At the r²SCAN+rVV10 level, the reaction O-AlEt(OH)* + H2O → O-Al(OH)2* + C2H6 (co-reactant's ligand exchange; following O-H* + AlEt3 → O-AlEt2* + C2H6 and then O-AlEt2* + H2O → O-AlEt(OH)* + C2H6; the grafted Al is bonded to one O and one OH of the surface) on α-cristobalite SiO2(101) with a single-silanol density of 4.9 nm⁻² (slab area 1.63 nm² per cell) shows a highest occupied orbital energy E_HOMO of the unreacted slab (vacuum level at zero) of -6.40 eV, a lowest unoccupied eigenvalue of the slab prior to the step (E_vac = 0) of -1.46 eV and an out-of-plane dipole moment change per cell from the starting surface to the transition state (outward positive) of 0.07 e Å.

According to r²SCAN+rVV10, the reaction B-N-H* + SiH2Cl2 → B-N-SiH2Cl* + HCl (next cycle's ligand exchange; following N-H* + BCl3 → N-BCl2* + HCl and then N-BCl2* + NH3 → N-BCl(NH2)* + HCl and then N-BCl(NH2)* + NH3 → N-B(NH2)2* + HCl; the grafted B is bonded to one NH of the surface) on (0001) face of β-Si3N4 bearing 6.0 NH2 and 6.0 NH per 100 Å² (slab area 1.50 nm² per cell) has a highest occupied orbital energy E_HOMO of the unreacted slab (vacuum level at zero) of -4.30 eV, a lowest unoccupied eigenvalue of the slab prior to the step (E_vac = 0) of -0.56 eV, a slab HOMO energy vs. vacuum after reaction (any gas-phase product removed) of -5.24 eV and an E_LUMO − E_vac of the slab after reaction, with any gaseous byproduct removed of -1.21 eV.